DFT results

Crystal & Space group & Theory & ΔH$_f$ [eV atom⁻¹] \\
\hline
Th$_2$HgC & R3m, #160 & DFT-r2SCAN & -0.4 \\
ordered Cd$_{0.75}$Zn$_{0.25}$Te$_{0.0625}$S$_{0.9375}$ & R3m, #160 & r2SCANh & -0.8 \\
LuScO$_2$I$_2$ & Pmm2, #25 & r2SCAN+rVV10 & -2.8 \\
MnMo$_2$Te$_4$ & C2/m, #12 & r2SCAN+rVV10 & -0.3 \\
Gd$_2$Mo$_4$O$_{15}$ & P2$_1$/c, #14 & r2SCAN+U & -2.5 \\
LaAlTeO6 & P-31c & DFT-HSE06 & -2.4 \\
quaternary Heusler MnCoNiSn & F$\bar{4}$3m, #216 & DFT-r2SCAN & -0.2 \\
Pd$_4$Sn$_3$ & I4/mmm, #139 & DFT-r2SCAN & -0.4 \\
Sr$_3$Cu$_{11}$ & Immm, #71 & r2SCAN+rVV10 & 0.0 \\
NbMnIr & Imma & DFT-r2SCAN & -0.4 \\
Mg2HgS3 & Cmc21 & DFT-r2SCAN & -1.2 \\
SmGeO & R$\bar{3}$m, #166 & vdW-DF3-opt2 & -2.2 \\
Hf$_2$VAl$_3$ & R$\bar{3}$m, #166 & DFT-r2SCAN & -0.5 \\
Sc$_5$Te$_3$ & Pnma, #62 & DFT-r2SCAN & -1.0 \\
Mg$_5$Ag$_3$ & P4/mmm, #123 & DFT-r2SCAN & -0.2 \\
Bi16AlAu12La11 & P1 & HSEsol & -0.9 \\
La$_4$IrSe$_3$ & Cmmm, #65 & r2SCAN+rVV10 & -1.9 \\
KCr$_3$S$_5$ & C2/m, #12 & r2SCAN+rVV10 & -1.2 \\
Mg$_{14}$ZrCd & P$\bar{6}$m2, #187 & DFT-r2SCAN & 0.0 \\
AsPO$_5$ & P2$_1$2$_1$2$_1$, #19 & DFT-HSE06 & -1.7 \\
Cu2ZnAlF7 & Imma & DFT-r2SCAN & -2.4 \\
KLuO$_2$ & R$\bar{3}$m, #166 & r2SCAN+rVV10 & -3.1 \\
AcN$_2$ & C2/c, #15 & DFT-r2SCAN & -0.9 \\
Ta5Ge3B & P63/mcm & DFT-r2SCAN & -0.5 \\
TmZr$_2$Pd$_9$ & P4/mmm, #123 & DFT-r2SCAN & -0.9 \\
Ac3AlS6 & Cmc21 & r2SCAN+rVV10 & -2.3 \\
Co6GeB2 & Immm & DFT-r2SCAN & -0.1 \\
TbCuTe$_2$ & P3m1, #156 & rev-vdW-DF2 & -0.9 \\
Ga$_2$SiS & P$\bar{4}$m2, #115 & r2SCAN+rVV10 & -0.3 \\
Au$_{12}$ZnIn$_3$ & Pmm2, #25 & DFT-r2SCAN & -0.1 \\
Be$_7$ZnSn$_8$Sb$_{16}$ & I$\bar{4}$, #82 & HSEsol & 0.0 \\
Ag$_2$S$_3$ & Fdd2, #43 & r2SCAN+rVV10 & 0.0 \\